Computed values

CCSD(T)//ωB97X-D3(BJ) gives dissociative electron capture by gaseous AgCl(CO) to give Ag(CO) + Cl⁻ (remark: not checked against measurements) a thermochemical reaction threshold ΔE(0 K) of 0.70 eV.